Simulation summary

Formula, Symmetry, Method, Remark, Result
Fe2GaGeN4, #82, r2SCAN meta-GGA, -, largest local moment 3.44 Bohr magnetons; spontaneous magnetization 0.11 T; magnitude of the spin polarization at the Fermi level 18 %; energy advantage of parallel spin alignment over the best alternative arrangement -246.9 meV per magnetic atom
Na2Cu2Si2O7, #5, r2SCAN meta-GGA, the magnetic order is undecided, largest local moment 0.68 Bohr magnetons; spontaneous magnetization 0.15 T; energy advantage of parallel spin alignment over the best alternative arrangement -0.1 meV per magnetic atom